First-principles data

δ-AuSn (P63/mmc), Ge substituting for Au, 1 in 16 / BEEF-vdW / density of electronic states g(E) within roughly 0.4 eV on either side of the Fermi level: 0.373 states/eV per atom
Li₂CuAs (P-3m1) / r2SCAN+SOC / density of electronic states g(E) within roughly 0.4 eV on either side of the Fermi level: 0.062 states/eV per atom
Ca₂BiS (R-3m), oxygen dopant on a sulfur site (O_S), 1 in 7 / DFT-HSE06 / density of electronic states g(E) within roughly 0.4 eV on either side of the Fermi level: 0.162 states/eV per atom
Ta₃W₂Mo (Cmmm), neutral tantalum antisite on the tungsten site (Ta_W) (site 2 of 3), 36-atom cell / DFT-HSE06 / density of electronic states g(E) within roughly 0.4 eV on either side of the Fermi level: 0.659 states/eV per atom
MnAuSe₄ (P2/m), bromine dopant on a selenium site (Br_Se) (next to 2 Au and 1 Mn), 12.5% Br / MS0 / density of electronic states g(E) within roughly 0.4 eV on either side of the Fermi level: 0.264 states/eV per atom / degree of spin polarisation around E_F: -40.71 % / net spin magnetic moment per cell: 3.082 Bohr magnetons / maximum local spin moment: 2.018 Bohr magnetons
IrCoPbO₆ (P312), neutral oxygen self-interstitial (Oᵢ), 27-atom cell / DFT-HSE06 / density of electronic states g(E) within roughly 0.4 eV on either side of the Fermi level: 0.086 states/eV per atom / degree of spin polarisation around E_F: -4.47 % / maximum local spin moment: 1.133 Bohr magnetons
IrCoZn₆ (Pmm2), magnesium dopant on a zinc site (Mg_Zn) (site 1 of 4), 1 in 24 / vdW-DF-cx / density of electronic states g(E) within roughly 0.4 eV on either side of the Fermi level: 0.436 states/eV per atom
TaSn₃S₈ (P-3m1), neutral sulfur-site vacancy (V_S) (site 1 of 4), 36-atom cell / rVV10 / density of electronic states g(E) within roughly 0.4 eV on either side of the Fermi level: 0.217 states/eV per atom
BaCo₂N₂ (I4/mcm), oxygen dopant on a nitrogen site (O_N), 1 in 12 / WC / density of electronic states g(E) within roughly 0.4 eV on either side of the Fermi level: 0.356 states/eV per atom
RuCo4Ni2 (I4mm), neutral Ru vacancy, 35-atom cell / r2SCAN+rVV10 / density of electronic states g(E) within roughly 0.4 eV on either side of the Fermi level: 0.922 states/eV per atom / degree of spin polarisation around E_F: -54.98 % / net spin magnetic moment per cell: 49.93 Bohr magnetons / maximum local spin moment: 2.113 Bohr magnetons
InBP₂ (P3m1), iron dopant on an indium site (Fe_In) (site 1 of 2), 1 in 8 / DFT-HSE06 / density of electronic states g(E) within roughly 0.4 eV on either side of the Fermi level: 0.102 states/eV per atom
L21 MnCo₂Sn, zinc dopant on a manganese site (Zn_Mn), 1 in 8 / DFT-PBEsol / density of electronic states g(E) within roughly 0.4 eV on either side of the Fermi level: 0.522 states/eV per atom / degree of spin polarisation around E_F: 34.62 % / net spin magnetic moment per cell: 35.37 Bohr magnetons / maximum local spin moment: 3.143 Bohr magnetons
YB6 (Pm-3m), Pt substituting for Y, 1 in 4 / DFT-HSE06 / density of electronic states g(E) within roughly 0.4 eV on either side of the Fermi level: 0.071 states/eV per atom
HfCo₃Al₂ (P-3m1) / DFT-r2SCAN / density of electronic states g(E) within roughly 0.4 eV on either side of the Fermi level: 0.374 states/eV per atom / degree of spin polarisation around E_F: 51.84 % / maximum local spin moment: 0.968 Bohr magnetons
Pt₂AgSn₄ (R-3m) / DFT-r2SCAN / density of electronic states g(E) within roughly 0.4 eV on either side of the Fermi level: 0.344 states/eV per atom
Hf₂Nb₂WC₅ (R3m), boron dopant on a carbon site (B_C) (next to 3 Hf and 3 W), 1 in 20 / DFT-PBEsol / density of electronic states g(E) within roughly 0.4 eV on either side of the Fermi level: 0.295 states/eV per atom
Au₄In₃Sn₃ (P3m1) / revTPSS / density of electronic states g(E) within roughly 0.4 eV on either side of the Fermi level: 0.336 states/eV per atom
Mg₄Ta₃MnN₈ (R-3m), neutral manganese antisite on the tantalum site (Mn_Ta), 32-atom cell / BEEF-vdW / density of electronic states g(E) within roughly 0.4 eV on either side of the Fermi level: 0.327 states/eV per atom / degree of spin polarisation around E_F: 25.07 % / net spin magnetic moment per cell: 11.08 Bohr magnetons / maximum local spin moment: 3.697 Bohr magnetons
TiPdZn2 (F-43m), Ag substituting for Pd, 1 in 8 / OFR2 / density of electronic states g(E) within roughly 0.4 eV on either side of the Fermi level: 0.443 states/eV per atom
Y2Rh3GaGe4 (P-4m2), Cd substituting for Ga, 1 in 4 / DFT-HSE06 / density of electronic states g(E) within roughly 0.4 eV on either side of the Fermi level: 0.361 states/eV per atom
HfZrCN (I-4m2), P substituting for C, 1 in 8 / DFT-r2SCAN / density of electronic states g(E) within roughly 0.4 eV on either side of the Fermi level: 0.244 states/eV per atom
B2 PdCu (Pm-3m), titanium dopant on a copper site (Ti_Cu), 1 in 16 / DFT-PBEsol / density of electronic states g(E) within roughly 0.4 eV on either side of the Fermi level: 0.571 states/eV per atom
Ti3PdAl2 (Cmmm), In substituting for Pd, 1 in 6 / HISS / density of electronic states g(E) within roughly 0.4 eV on either side of the Fermi level: 0.633 states/eV per atom
Y₃PSb₂ (Fmmm) / MS2 / density of electronic states g(E) within roughly 0.4 eV on either side of the Fermi level: 0.123 states/eV per atom